Computed values

formula	case	theory	remark	result
amorphous InGaZnO4 of low density (5.24 g/cm³)	O atom (bonded to 2 In and 2 Zn; 3.00 Å from the defect) at an O vacancy holding one H (charge -1; as H on metal; the missing O was bonded to 1 In, 1 Ga and 1 Zn; nearest metals In at 1.5 Å, Ga at 1.7 Å, Zn at 1.9 Å, Zn at 3.4 Å and Zn at 3.4 Å)	HSE06 on r2SCAN geometries	such values missed their lab check; a learned potential made the glass; metals trap two of the electrons, and in HSE06 such forms are almost never as stable as charge +1; the sign means little, as η is near 1	nuclear quadrupole coupling constant C_Q of ¹⁷O 4.22 MHz
a-InZnO (In:Zn = 1:3)	O atom (bonded to 2 In and 2 Zn; 3.28 Å from the defect) at an O vacancy (charge 0; the missing O was bonded to 1 In and 3 Zn; nearest metals Zn at 1.7 Å, Zn at 1.9 Å, In at 2.2 Å, Zn at 2.4 Å and Zn at 3.1 Å)	r²SCAN	such values missed their lab check; a learned potential made the glass; it may ionize in a larger cell	nuclear quadrupole coupling constant C_Q of ¹⁷O 2.29 MHz; EFG asymmetry parameter η 0.65